[ωB97M-V/SMD//B3LYP-D4] first intermediate in the aqueous cleavage of the Sn-O bond of Sn(OH)3-OZn(OH)(H2O)2 (a cluster model of an oxide of In, Ga, Zn or Sn, such as IGZO or ITO) by oxalic acid, 3 further explicit waters, etchant at 1 mol/L, a path on which the metal first binds the new group; at this point: with the bond whole and a new group other than water on the metal: Wiberg bond order between the central Sn and the leaving O = 0.50, IAO partial charge of the central Sn = 1.95 e, IAO charge q(O) of the leaving atom = -0.96 e